DFT results

With LAK ΔSCF on r2SCAN geometries, we obtain for an O atom (of a hydroxyl; neighbours Ga at 1.95 Å (which has 4 O), Ga at 1.95 Å (5 O); H at 0.976 Å; 0.98 Å from the defect) at interstitial H (charge -1; as a hydroxyl; nearest metals Ga at 2.4 Å, Ga at 2.5 Å, Zn at 2.8 Å, Ga at 2.9 Å and Ga at 3.1 Å) in amorphous InGaZnO4 (remark: a learned potential made the glass; metals trap two of the electrons, and in HSE06 such forms are almost never as stable as charge +1; without the cell's charged background, about 0.2 eV higher per unit of positive charge) a core-level O 1s binding-energy shift (relative to its element's mean in the defect-free film) of 2.33 eV. Calculations on Al on Si's site next to a vacancy of O in α-quartz SiO2 (space group P3221) (charge +1, atom: O with 3 Si at 1.77 to 1.82 Å, 1.8 Å from the defect) with PBEsol ΔSCF on r2SCAN geometries (remark: such values missed their lab check; an unsure alignment) yield a core-level O 1s binding-energy shift (relative to the perfect crystal) of 2.91 eV.